r2SCAN+rVV10 gives monoclinic SnSbTeSe₂ [#11] an electrons per atom (filled shells, Te 5s) of 1.9, a band centre from the Fermi level (filled shells, Te 5s) of -11.14 eV, an electrons per atom (filled shells, Te 5p) of 4.3, a band centre from the Fermi level (filled shells, Te 5p) of -2.60 eV, an electrons per atom (filled shells, Se 4p) of 4.4 and a band centre from the Fermi level (filled shells, Se 4p) of -3.00 eV. DFT-r2SCAN predicts that monoclinic Na₂S₄O₆·2H₂O [#5] has an electrons per atom (filled shells, H 1s) of 0.3, a band centre from the valence band top (filled shells, H 1s) of -7.22 eV, an electrons per atom (filled shells, S 3p) of 2.7, a band centre from the valence band top (filled shells, S 3p) of -3.45 eV, an electrons per atom (filled shells, O 2p) of 4.9 and a band centre from the valence band top (filled shells, O 2p) of -3.51 eV. DFT-r2SCAN gives Sc2TiInN [P4/mmm] an electrons per atom (filled shells, Sc 3d) of 1.8, a band centre from the Fermi level (filled shells, Sc 3d) of -2.33 eV, an electrons per atom (filled shells, Ti 3d) of 2.7, a band centre from the Fermi level (filled shells, Ti 3d) of -1.86 eV, an electrons per atom (filled shells, In 5s) of 1.2 and a band centre from the Fermi level (filled shells, In 5s) of -6.45 eV. r2SCAN+rVV10 gives monoclinic SnAg₂K₂Se₄ [#13] an electrons per atom (filled shells, Sn 5p) of 2.1, an electrons per atom (filled shells, Se 4p) of 4.8 and a band centre from the valence band top (filled shells, Se 4p) of -2.13 eV. DFT-r2SCAN gives orthorhombic Au₄Fr₃ [#63] an electrons per atom (filled shells, Au 5d) of 9.8 and a band centre from the Fermi level (filled shells, Au 5d) of -4.07 eV. DFT-r2SCAN gives orthorhombic Sr₆PtC₂N₇ [#18] an electrons per atom (filled shells, Pt 5d) of 8.7, a band centre from the valence band top (filled shells, Pt 5d) of -3.23 eV, an electrons per atom (filled shells, C 2p) of 2.0, a band centre from the valence band top (filled shells, C 2p) of -7.30 eV, an electrons per atom (filled shells, N 2p) of 4.3 and a band centre from the valence band top (filled shells, N 2p) of -3.76 eV. DFT-r2SCAN predicts that orthorhombic Pt₃Pd₄Hf [#71] has an electrons per atom (filled shells, Hf 5d) of 2.8, a band centre from the Fermi level (filled shells, Hf 5d) of -3.69 eV, an electrons per atom (filled shells, Pd 4d) of 9.3, a band centre from the Fermi level (filled shells, Pd 4d) of -2.66 eV, an electrons per atom (filled shells, Pt 5d) of 8.9 and a band centre from the Fermi level (filled shells, Pt 5d) of -3.37 eV. DFT-r2SCAN predicts that La5CoSn2 [Pbam] has an electrons per atom (filled shells, Sn 5s) of 1.4, a band centre from the Fermi level (filled shells, Sn 5s) of -6.88 eV, an electrons per atom (filled shells, Sn 5p) of 3.0 and a band centre from the Fermi level (filled shells, Sn 5p) of -1.50 eV. DFT-r2SCAN gives V2MoPt [P4/mmm] an electrons per atom (filled shells, V 3d) of 3.8, a band centre from the Fermi level (filled shells, V 3d) of -1.99 eV, an electrons per atom (filled shells, Mo 4d) of 5.4, a band centre from the Fermi level (filled shells, Mo 4d) of -2.30 eV, an electrons per atom (filled shells, Pt 5d) of 8.8 and a band centre from the Fermi level (filled shells, Pt 5d) of -4.39 eV. DFT-r2SCAN gives monoclinic Sr₅Si₄ [#12] an electrons per atom (filled shells, Si 3p) of 3.8 and a band centre from the Fermi level (filled shells, Si 3p) of -2.18 eV. DFT-r2SCAN predicts that hexagonal FeBa₃N₃ [#176] has an electrons per atom (filled shells, Ba 5p) of 6.0, a band centre from the valence band top (filled shells, Ba 5p) of -13.73 eV, an electrons per atom (filled shells, Fe 3d) of 6.2, a band centre from the valence band top (filled shells, Fe 3d) of -3.74 eV, an electrons per atom (filled shells, N 2p) of 4.4 and a band centre from the valence band top (filled shells, N 2p) of -3.35 eV. DFT-r2SCAN predicts that tetragonal Au₄MgY₅ [#123] has an electrons per atom (filled shells, Y 4d) of 2.2, a band centre from the Fermi level (filled shells, Y 4d) of -2.28 eV, an electrons per atom (filled shells, Au 5d) of 9.6 and a band centre from the Fermi level (filled shells, Au 5d) of -5.05 eV.